r2SCAN meta-GGA run on Sr3O5C (I4/mcm, #140) finished: average volume of strontium atoms by Bader partitioning = 15.8 Å3, average volume of carbon atoms by Bader partitioning = 2.5 Å3, average volume of oxygen atoms by Bader partitioning = 13.3 Å3
r2SCAN meta-GGA run on PdNiSc2 (P4/mmm, #123) finished: average volume of scandium atoms by Bader partitioning = 10.9 Å3, average volume of nickel atoms by Bader partitioning = 21.0 Å3, average volume of palladium atoms by Bader partitioning = 24.1 Å3
r²SCAN+rVV10 run on C22H24Cd2N10O12S2 (P-1, #2) finished: average volume of cadmium atoms by Bader partitioning = 14.5 Å3, average volume of carbon atoms by Bader partitioning = 10.1 Å3, average volume of oxygen atoms by Bader partitioning = 15.0 Å3, average volume of nitrogen atoms by Bader partitioning = 12.2 Å3, average volume of hydrogen atoms by Bader partitioning = 5.9 Å3, average volume of sulfur atoms by Bader partitioning = 21.2 Å3
r2SCAN meta-GGA run on Ni15Fe4Ti (P4/mmm, #123) finished: average volume of titanium atoms by Bader partitioning = 8.8 Å3, average volume of iron atoms by Bader partitioning = 10.1 Å3, average volume of nickel atoms by Bader partitioning = 11.3 Å3
r2SCAN meta-GGA run on Ga12Ni6Ba (R-3m, #166) finished: average volume of barium atoms by Bader partitioning = 25.3 Å3, average volume of nickel atoms by Bader partitioning = 14.2 Å3, average volume of gallium atoms by Bader partitioning = 15.4 Å3
r²SCAN+rVV10 run on Cu3Pt3Te8 (R-3m) finished: average volume of copper atoms by Bader partitioning = 15.8 Å3, average volume of platinum atoms by Bader partitioning = 20.4 Å3, average volume of tellurium atoms by Bader partitioning = 29.1 Å3
r²SCAN+U run on FeV3P6O24 (R3, #146) finished: average volume of iron atoms by Bader partitioning = 7.3 Å3, average volume of vanadium atoms by Bader partitioning = 6.1 Å3, average volume of phosphorus atoms by Bader partitioning = 2.8 Å3, average volume of oxygen atoms by Bader partitioning = 15.5 Å3
r2SCAN meta-GGA run on Na2LuWO8P (Ibca, #73) finished: average volume of sodium atoms by Bader partitioning = 9.7 Å3, average volume of lutetium atoms by Bader partitioning = 11.2 Å3, average volume of tungsten atoms by Bader partitioning = 11.7 Å3, average volume of phosphorus atoms by Bader partitioning = 2.7 Å3, average volume of oxygen atoms by Bader partitioning = 17.0 Å3
r²SCAN+rVV10 run on KNaHgBr4 (P21/m) finished: average volume of potassium atoms by Bader partitioning = 22.2 Å3, average volume of sodium atoms by Bader partitioning = 10.6 Å3, average volume of mercury atoms by Bader partitioning = 24.7 Å3, average volume of bromine atoms by Bader partitioning = 41.2 Å3
r2SCAN meta-GGA run on FeV3Hf2 (P63/mmc, #194) finished: average volume of hafnium atoms by Bader partitioning = 15.8 Å3, average volume of vanadium atoms by Bader partitioning = 14.8 Å3, average volume of iron atoms by Bader partitioning = 18.5 Å3
r2SCAN meta-GGA run on Sc6AsO12 (R-3, #148) finished: average volume of scandium atoms by Bader partitioning = 8.3 Å3, average volume of arsenic atoms by Bader partitioning = 6.0 Å3, average volume of oxygen atoms by Bader partitioning = 12.6 Å3
r²SCAN+rVV10 run on GaLaSe2 (P21/m, #11) finished: average volume of lanthanum atoms by Bader partitioning = 21.1 Å3, average volume of gallium atoms by Bader partitioning = 18.5 Å3, average volume of selenium atoms by Bader partitioning = 29.5 Å3